Y3RhZn2 (P4/mmm) | MACE-MPA-0 (machine-learned potential) | E_form: -0.54 eV atom⁻¹
BaSr2Lu2O6 (I4/mmm) | PBEsol | E_form: -3.05 eV atom⁻¹
Pb3SrTa2O9 (P-3m1) | r²SCAN | E_form: -2.39 eV atom⁻¹
KCaTa2O6 (Cmmm) | PBEsol | E_form: -2.88 eV atom⁻¹
Cu2CdSnS4 (P1) | r²SCAN | E_form: -0.45 eV atom⁻¹
PdCuAuIn (Pmmm) | vdW-DF2 | E_form: -0.16 eV atom⁻¹
V4GaSi (P4/mmm) | PBEsol | E_form: -0.36 eV atom⁻¹
Ti2Nb3Ni5 (P4/mmm) | RPA@r²SCAN | E_form: -0.20 eV atom⁻¹